InIr7 in Fm-3m, no. 225
functional: SCAN
remark: doubtful
density of states within about 0.2 eV of the Fermi level: 0.691 states/eV per atom